Computed values

- ordered TiS1.5Te0.5 (P3m1, trigonal): r²SCAN+D3(BJ) density 4.213 g cm⁻³, average nearest-neighbor distance 2.472 Å, a-axis lattice constant 3.482 Å, lattice constant c 12.00 Å, ⟨d⟩ from the Ti site to its 6 NNs 2.506 Å
- MnFe6Ge (P-6m2, hexagonal): HSE06 net magnetic moment μ 2.68 μB per atom
- Sb2Al2NAs3 (P-4m2, tetragonal): TM mean atomic volume 23.0 Å^3/atom
- GaAlBP3 (Cm, monoclinic): r2SCAN incompressibility 107 GPa